Calculated properties

We ran DFT-PBEsol on W3GaC2 (P63/mmc) (at 12 GPa) and found that its near-Fermi-level density of states (DOS, window half-width ≈ 0.4 eV) is 0.579 states/eV per atom.